Ru4Au5 (I4/mmm)
functional: PBEsol
B0: 221 GPa

Co2Pt3Ni2 (I4mm)
functional: r2SCAN-L
total magnetic moment per atom: 0.9 μB/atom